Computed values

Formula & Symmetry & Theory & Remark & Result \\
\hline
CsLiPuS₃ & P2₁/m & r2SCAN+rVV10 & - & electron effective mass along the b axis 7.8 m0; electron m* at 3° relative to [101] 16 m0 \\
LaAgInGa₂ & I-4m2 & DFT-r2SCAN & - & rigidity modulus 47.5 GPa; Young's modulus 118 GPa; Poisson's coefficient ν 0.24; ρ_calc 7.60 g/cm³; bulk modulus B 76.7 GPa; universal anisotropy index A^U 0.13 \\
Y₃Pd₂AuIn₃ & P-62m & DFT-r2SCAN & - & N(E_F) including spin-orbit coupling 0.57 per eV per atom \\
Ti₅CuGa₄ & P4/mmm & DFT-r2SCAN & - & volume 15 Å^3/atom \\
AgVOF₄ & P2₁/c & r2SCAN shifted to the HSE06 gap & - & direct optical absorption onset E_onset at 1 μm⁻¹ 3.32 eV; calculated absorption edge offset above E_g 0.02 eV; direct optical absorption onset E_onset at 10 μm⁻¹ 3.48 eV; direct optical absorption coefficient α at λ = 589 nm 0.00 per μm; theoretical maximum power conversion efficiency of a 0.5 μm thick solar cell from direct absorption 2.2 % \\
Ni₆RuPt₅ & Immm & DFT-r2SCAN & - & magnitude of the spin contribution to the nickel magnetic moment in the presence of SOC 0.91 μB; magnitude of the spin contribution to the ruthenium magnetic moment in the presence of SOC 1.58 μB; magnitude of the spin contribution to the platinum magnetic moment in the presence of SOC 0.36 μB; net spin magnetisation including spin-orbit coupling 8.47 μB per formula unit \\
Na₄Ac₃NpS₈ & R-3m & r2SCAN+rVV10 & - & avg. Bader vol. (Na) 9.8 Å³; avg. Bader vol. (Ac) 24.4 Å³; avg. Bader vol. (Np) 21.7 Å³; avg. Bader vol. (S) 35.5 Å³ \\
Mo₃N₂Cl₁₁ & Pca2₁ & r2SCAN+U+rVV10 & - & energy above the ground-state hull 281 meV atom⁻¹; ρ_calc 2.82 g/cm³ \\
LaCu₄Sb₃ & P4/mmm & DFT-r2SCAN & - & N(E_F) including spin-orbit coupling 0.19 per eV per atom \\
Mn(O₂)F₄ & P-1 & r2SCAN+rVV10 & - & stiffness matrix element C24 3.0 GPa; stiffness matrix element C25 -0.9 GPa; stiffness matrix element C26 -1.4 GPa; stiffness matrix element C34 -2.5 GPa; stiffness matrix element C35 0.1 GPa; stiffness matrix element C36 1.4 GPa \\
Na4MgNp3N8 & R-3m & DFT-r2SCAN & - & volume 14 Å^3/atom \\
BiP & C2/m & r2SCAN+rVV10 & - & main component V_zz of the EFG tensor at Bi -24.3 ×10²¹ V/m²; EFG asymmetry parameter η at the Bi site 0.98; magnitude of C_Q(Bi) 248 MHz; highest nuclear quadrupole resonance frequency of bismuth 37.9 MHz; main component V_zz of the EFG tensor at P -5.50 ×10²¹ V/m²; EFG asymmetry parameter η at the P site 0.34 \\
Sc4InN2S & P-6m2 & DFT-r2SCAN & metallic, and in good metals electrons carry most of the heat & Pugh ratio (K/G) 1.42; longitudinal wave speed c_L 7.17 km/s; transverse acoustic velocity 4.32 km/s; mean sound speed 4.78 km/s; Debye temperature T_D 567 K; κ_ph,min 1.4 W/(m K) \\
Sr₂CuO₂Se & P4/mmm & r2SCAN shifted to the HSE06 gap & - & n(E ⊥ c) at 589 nm 2.81; refractive index n_c at 589 nm 2.28 \\
MnCu₃Zn₄ & Pmma & DFT-r2SCAN & - & largest local spin moment inside an integration sphere 3.71 μB; energy of the most stable non-altermagnetic spin configuration with respect to the most stable altermagnetic one -111 meV per magnetic atom \\
MnNiCu₂ & I-4m2 & DFT-r2SCAN & - & shortest Mn–Cu bond length 2.55 Å; shortest Mn–Ni bond length 2.55 Å; shortest Ni–Cu bond length 2.55 Å \\